| Compound | Case | Functional | Remark | Initial-state ΔBE(O 1s) vs. the O mean in the defect-free film [eV] | Initial-state O 1s core-level binding energy shift relative to the same atom in the defect-free structure [eV] |
|---|---|---|---|---|---|
| am-InGaZnO₄ | O atom (bonded to 2 Ga and 1 Zn; 3.15 Å from the defect) at interstitial H (charge +1; as a hydroxyl; nearest metals Ga at 2.3 Å, Ga at 2.4 Å, Zn at 2.6 Å, Zn at 2.6 Å and Ga at 2.9 Å) | r²SCAN | not checked against measurements; a learned potential made the glass; without the cell's charged background, about 0.2 eV higher per unit of positive charge; with the core hole its sign may differ | -0.19 | 0.24 |